{"compound": "ordered Mg0.5Zn0.5O", "space_group": "#166", "method": "GGA-PBE", "remark": "without LO-TO splitting", "highest optical phonon frequency at Γ [cm-1]": 522}
{"compound": "L12 Ni3Ge", "method": "vdW-DF2", "remark": "without LO-TO splitting", "highest optical phonon frequency at Γ [cm-1]": 276}
{"compound": "RbAgBr2", "space_group": "#164", "method": "r²SCAN", "orientationally averaged effective hole mass (harmonic average) [m0]": 1.152}
{"compound": "TaSnSe4", "space_group": "#164", "method": "PBE+D3(BJ)", "elastic stiffness coefficient c33 [GPa]": 47.43, "elastic stiffness coefficient c44 [GPa]": 14.16, "Poisson's ratio (Hill)": 0.239}